Simulation summary

| compound | symmetry | method | surface energy per unit area [J m⁻²] |
|---|---|---|---|
| monoclinic In4Se3S2(201) | C2/m, monoclinic | r²SCAN+rVV10 | 0.37 |